Computed values

- Sc3Zr5N8 in R-3m, species: O2: r2SCAN energy released on O2 uptake 8.42 eV per molecule, O2 uptake by weight in the first reaction step 2.3 %
- Bi8 La1 Ni8 Pr7 in F-43m: HSE06 (remark: 4f levels left out) calculated electronic band gap 0.43 eV
- Dy1 Se2 Tl1 in R-3m: HSE06 (remark: 4f levels left out) calculated electronic band gap 1.77 eV
- Hg2ZnS3 in Cmc21: r2SCAN+rVV10 crystal density 6.69 g/cm^3, energy above the convex hull of competing phases 33 meV/atom, E_coh 2.50 eV/atom
- La1 Mn7 O12 in Im-3: r2SCAN G 81 GPa, Young modulus 214 GPa
- (111)-oriented face-centered cubic Cd surface: r2SCAN+rVV10 workfunction 4.03 eV [measured: Cd (A3, P63/mmc): work function = 4.1 eV]
- I1 In1 S4 Sb2 in C2/m: the study of doping limits (r2SCAN+rVV10, against HSE06's band edges) E_pin(p-type) − E_VBM 0.80 eV, n-type doping limit below the conduction band minimum 0.53 eV
- Fe3 Sc1 Si2 in Pmmn: r2SCAN crystal density 5.50 g/cm^3, energy above the convex hull of competing phases 38 meV/atom, E_coh 5.00 eV/atom, DOS at the Fermi level 0.46 per eV per atom
- maricite-type AgMnVO4, v_O⁰ center: r2SCAN+U vacancy-induced Δμ_tot 0.00 μB
- Ca2 Cu4 Ga1 Si3 in P4mm: r2SCAN volume 16.4 Å³ per atom
- B1 C4 Li1 N4 in P-43m: derived from HSE06, and from the study of self-trapping (r2SCAN+rVV10, with the carrier's self-interaction removed), with any spin-orbit correction calculated bandgap with any SOC correction, minus the depth of the hole polaron level 6.80 eV
- Be4 Ni5 Zn1 in P4/mmm: r2SCAN crystal density 7.09 g/cm^3, energy above the convex hull of competing phases -1 meV/atom, E_coh 4.42 eV/atom, DOS at the Fermi level 0.27 per eV per atom
- (100)-oriented Ca1 O3 Te1 surface in P21: r2SCAN electron affinity (semilocal DFT) 2.51 eV, ionization potential (semilocal DFT) 6.10 eV
- (100)-oriented As1 Ru1 Te1 surface in P21/c: r2SCAN VBM depth below vacuum 5.20 eV
- GdAlSi in I41md: r2SCAN average energy of a set of vacancies 1.22 eV
- Ba1 Ga4 O7 in C2/c: DD-r2SCANH with spin-orbit coupling calculated electronic band gap 5.93 eV